{"compound": "H2O2* → 2 OH* on Ni(111)", "method": "RPBE//rev-vdW-DF2", "remark": "the saddle is mainly another motion than the bond's breaking", "activation energy from the adsorbed reactant [eV]": 0.09, "TS energy vs. gas-phase reactant [eV]": 0.05}
{"compound": "surface reaction CH3C(O)N_ads → CH2C(O)N_ads + H_ads on single-crystal Cu(111)", "method": "optB88-vdW//rev-vdW-DF2", "remark": "the same calculation in rev-vdW-DF2 missed its lab check", "activation energy from the adsorbed reactant [eV]": 1.93}
{"compound": "the reaction CCCCC* → CCCC* + C* on Ir(111)", "method": "r2SCAN+rVV10//rev-vdW-DF2", "remark": "the same calculation in rev-vdW-DF2 missed its lab check", "activation energy from the adsorbed reactant [eV]": 1.16}
{"compound": "decomposition of adsorbed Mo(C6H6)(CO)3 to adsorbed Mo(CO)3 and adsorbed C6H6 on Mo(110) with 11.4 preadsorbed O atoms per nm²", "system": "1.75 nm² cell", "method": "RPBE//rev-vdW-DF2", "remark": "the layer rearranges into a higher form than its reference, and a lower one may exist; the layer has a lower arrangement that the search missed; the surface itself rearranges; only an estimate, as no saddle converged; the reactant is unbound in this method, so this means little", "activation energy from the adsorbed reactant [eV]": 2.46}
{"compound": "CO* -> C* + O* on Al-terminated Al3Ti(110)", "method": "r2SCAN+rVV10//rev-vdW-DF2", "remark": "the same calculation in rev-vdW-DF2 missed its lab check", "activation energy from the adsorbed reactant [eV]": 0.74, "TS energy vs. gas-phase reactant [eV]": -0.55}
{"compound": "surface reaction CH3NHC_ads → CH3NC_ads + H_ads on single-crystal Ru(0001)", "method": "optB88-vdW//rev-vdW-DF2", "remark": "the same calculation in rev-vdW-DF2 missed its lab check", "activation energy from the adsorbed reactant [eV]": 1.19}
{"compound": "the reaction MoO2I* → MoO2* + I* on Si-terminated hexagonal MoSi2(10-11)", "method": "optB88-vdW//rev-vdW-DF2", "remark": "the same calculation in rev-vdW-DF2 missed its lab check; the barrier may be too low, as DFT didn't follow the whole path", "activation energy from the adsorbed reactant [eV]": 0.78}
{"compound": "SiCl2F2(ads) → SiCl2F(ads) + F(ads) on C54-TiSi2(131) (Si/Ti termination, a < b < c)", "method": "RPBE//rev-vdW-DF2", "remark": "DFT didn't follow the whole path", "activation energy from the adsorbed reactant [eV]": 0.44, "TS energy vs. gas-phase reactant [eV]": 0.46}
{"compound": "the reaction Mo(NH)F3* → MoF3* + NH* on Mo/N-terminated β-Mo2N(001)", "method": "RPBE//rev-vdW-DF2", "activation energy from the adsorbed reactant [eV]": 1.74}
{"compound": "the reaction Rh(cyclo[C(CHCH3)CHCHCHCH])(cod)* → Rh(cod)* + cyclo[C(CHCH3)CHCHCHCH]* on Rh(111)", "system": "cod: 1,5-cyclooctadiene", "method": "RPBE//rev-vdW-DF2", "activation energy from the adsorbed reactant [eV]": 0.03}
{"compound": "the reaction Al(CH3CH(CH2)CH3)2(CH3CH(CH3)O)* → Al(CH3CH(CH2)CH3)2* + CH3CH(CH3)O* on Al-terminated γ-TiAl(110)", "method": "optB88-vdW//rev-vdW-DF2", "remark": "the same calculation in rev-vdW-DF2 missed its lab check", "activation energy from the adsorbed reactant [eV]": 0.82, "TS energy vs. gas-phase reactant [eV]": -1.34}
{"compound": "decomposition of adsorbed CHCHC to adsorbed C2H2 and adsorbed atomic carbon on Ni/Si-terminated NiSi(111)", "method": "optB88-vdW//rev-vdW-DF2", "remark": "the same calculation in rev-vdW-DF2 missed its lab check; the surface itself rearranges; a much lower path may exist", "activation energy from the adsorbed reactant [eV]": 1.81}
{"compound": "reaction W((CH3)3CN)* → W(CH3C(CH2)(CH3)N)* + H* on Si-terminated tetragonal WSi2(112)", "method": "optB88-vdW//rev-vdW-DF2", "remark": "the same calculation in rev-vdW-DF2 missed its lab check", "activation energy from the adsorbed reactant [eV]": 1.97}
{"compound": "CH3N(CH3)CH2C(CH3)O* → CH3N(CH3)CH2C(CH2)O* + H* step on the Ni-terminated δ-Ni2Si(100) slab (axes b < a < c)", "method": "optB88-vdW//rev-vdW-DF2", "remark": "the same calculation in rev-vdW-DF2 missed its lab check", "activation energy from the adsorbed reactant [eV]": 0.53, "TS energy vs. gas-phase reactant [eV]": -1.52}
{"compound": "reaction Al(iPr-amd)Cl* → Al(iPr-amd)* + Cl* on Al/Co-terminated CoAl(110)", "system": "iPr-amd: N,N'-diisopropylacetamidinate", "method": "rev-vdW-DF2", "remark": "this method missed its lab check; the program warned about an electronic state", "activation energy from the adsorbed reactant [eV]": 0.12}